Calculated properties

PW6B95-D3(BJ)//ωB97X-D3(BJ) predicts that the reactant complex of the gas-phase reaction HfCp2Cl2 + SiH3NHSiH3 → Hf(N(SiH3)2)CpCl2 + CpH (singlet; second reactant: a molecular model of an imide bridge; surface modeled: silicon nitride) (remark: not checked against measurements) has an enthalpy change from the free reactants at 298 K of -31.7 kJ/mol.

rev-vdW-DF2 predicts that N/Ti-terminated TiN(100) with adsorbed TiH has a net atoms-in-molecules (AIM) charge of the adsorbate of 0.20 e, a ΔΦ_ads at an area of 1.07 nm² per adsorbate of 0.00 eV and a top harmonic vibrational frequency of the adsorbed species of 1256 cm⁻¹.